Relaxed structures from a DFT study of Pt(MeCp)Me3 adsorbed on TiN(111), with a full layer of O in the places of the next N

They can include metastable forms and reference structures, such as a clean host or a free molecule. Learned potentials proposed many of the starting structures, and made any amorphous part.

A slab (C9H16N36O24PtTi48), relaxed in r2SCAN+rVV10 with the first 48 atoms held:
134
Lattice="10.3475 0 0 -5.1737 8.9612 0 0 0 30" pbc="T T F"
O 1.725 0 5
O 6.898 0 5
O -0.862 1.494 5
O 4.311 1.494 5
O 1.725 2.987 5
O 6.898 2.987 5
O -0.862 4.481 5
O 4.311 4.481 5
O -3.449 5.974 5
O 1.725 5.974 5
O -0.862 7.468 5
O 4.311 7.468 5
Ti 3.449 0 5.95
Ti 8.623 0 5.95
Ti 0.862 1.494 5.95
Ti 6.036 1.494 5.95
Ti -1.725 2.987 5.95
Ti 3.449 2.987 5.95
Ti 0.862 4.481 5.95
Ti 6.036 4.481 5.95
Ti -1.725 5.974 5.95
Ti 3.449 5.974 5.95
Ti -4.311 7.468 5.95
Ti 0.862 7.468 5.95
N 0 0 7.17
N 5.174 0 7.17
N 2.587 1.494 7.17
N 7.761 1.494 7.17
N 0 2.987 7.17
N 5.174 2.987 7.17
N -2.587 4.481 7.17
N 2.587 4.481 7.17
N 0 5.974 7.17
N 5.174 5.974 7.17
N -2.587 7.468 7.17
N 2.587 7.468 7.17
Ti 1.725 0 8.389
Ti 6.898 0 8.389
Ti -0.862 1.494 8.389
Ti 4.311 1.494 8.389
Ti 1.725 2.987 8.389
Ti 6.898 2.987 8.389
Ti -0.862 4.481 8.389
Ti 4.311 4.481 8.389
Ti -3.449 5.974 8.389
Ti 1.725 5.974 8.389
Ti -0.862 7.468 8.389
Ti 4.311 7.468 8.389
N 3.449 0.002 9.608
N 8.624 0.002 9.609
N 0.863 1.496 9.609
N 6.037 1.494 9.61
N -1.723 2.989 9.61
N 3.45 2.988 9.61
N 0.863 4.483 9.609
N 6.037 4.481 9.608
N -1.724 5.975 9.609
N 3.45 5.976 9.61
N -4.311 7.469 9.61
N 0.863 7.469 9.611
Ti 0.001 0.005 10.818
Ti 5.172 0.004 10.819
Ti 2.588 1.494 10.823
Ti 7.762 1.495 10.82
Ti 0.004 2.992 10.819
Ti 5.177 2.99 10.82
Ti -2.587 4.484 10.824
Ti 2.586 4.483 10.82
Ti 0 5.974 10.819
Ti 5.177 5.973 10.817
Ti -2.583 7.471 10.821
Ti 2.591 7.471 10.821
N 1.727 0.004 12.057
N 6.902 0.003 12.058
N -0.862 1.493 12.061
N 4.312 1.496 12.059
N 1.725 2.99 12.059
N 6.899 2.99 12.058
N -0.86 4.483 12.059
N 4.313 4.484 12.059
N -3.447 5.974 12.057
N 1.726 5.975 12.058
N -0.861 7.471 12.059
N 4.311 7.471 12.057
Ti 3.453 0.011 13.306
Ti 8.632 0.015 13.327
Ti 0.871 1.507 13.299
Ti 6.04 1.507 13.293
Ti -1.717 3.002 13.294
Ti 3.456 2.995 13.295
Ti 0.867 4.491 13.302
Ti 6.044 4.49 13.305
Ti -1.721 5.987 13.301
Ti 3.459 5.981 13.311
Ti -4.303 7.477 13.277
Ti 0.861 7.48 13.294
O 0.002 0.003 14.23
O 5.174 0.002 14.232
O 2.587 1.494 14.234
O 7.76 1.496 14.232
O 0.001 2.988 14.234
O 5.175 2.989 14.234
O -2.587 4.482 14.235
O 2.587 4.483 14.233
O 0.001 5.975 14.233
O 5.173 5.973 14.23
O -2.587 7.47 14.234
O 2.59 7.469 14.204
H -4.367 7.632 16.369
H 6.353 0.331 16.891
H 0.763 6.639 16.934
C 1.72 7.133 17.012
C 1.942 8.533 16.979
H 9.013 0.766 17.052
C 2.997 6.491 17.126
C 3.347 8.766 17.077
H 3.174 5.426 17.153
C 4.002 7.494 17.158
C 5.472 7.274 17.267
H 5.704 6.216 17.387
H -4.454 7.819 18.114
Pt 2.605 7.763 19.055
H 7.236 1.232 19.846
H 0.751 6.141 19.924
H 5.82 0.181 20.108
C 6.904 0.259 20.21
H 4.794 6.947 20.217
C 1.727 6.408 20.332
H 4.675 8.727 20.334
H 2.352 5.517 20.398
C 4.131 7.786 20.436
H 7.173 0.159 21.261
H 1.596 6.828 21.328
H 3.764 7.694 21.458
